crystal, symmetry, system, functional, E_onset (α = 10 μm⁻¹) [eV], reflectivity at 589 nm [%], refractive index n (λ = 589 nm), absorption index k at 589 nm, refractive index n (λ = 193 nm), absorption index k at 193 nm, experimental value
PbSe (lead selenide), I4/mmm, -, DFT (LDA), 1.080, 56.56, 5.707, 2.751, 1.320, 1.299, "PbSe (NaCl-type, Fm-3m): refractive index = 4.54 (at 6000 nm)"
tetragonal yttrium niobate, -, (001) plane strained biaxially by +2%, hybrid DFT (HSE06), 5.701, 12.62, 2.102, 0.000, 2.821, 0.872, -